Calculated properties

| formula | system | functional | remark | result |
|---|---|---|---|---|
| amorphous InGaZnO4 of low density (4.75 g/cm³) | Ga atom (bonded to 4 O; 3.72 Å from the defect) at interstitial H (charge -1; as a hydroxyl; nearest metals In at 2.7 Å, In at 2.8 Å, In at 2.8 Å, Ga at 2.8 Å and Ga at 2.9 Å) | HSE06 on r²SCAN geometries | such values missed their lab check; a learned potential made the glass; it may ionize in a larger cell; metals trap two of the electrons, and in HSE06 such forms are almost never as stable as charge +1; includes a lasting rearrangement of the glass | ⁷¹Ga quadrupole coupling C_Q (eQV_zz/h) 16.3 MHz |
| OH-terminated α-quartz SiO2(0001) (geminal silanols, 9.7 OH/nm²) | etch step (*O)2SiF2 + Cl2(g) → (*O)SiClF2 + *OCl (Cl2 breaking the Si-O back bond), cell area 1.44 nm² | rev-vdW-DF2//r²SCAN+rVV10 | not checked against measurements | adsorption energy of the pre-reaction complex (negative if exothermic) -0.32 eV |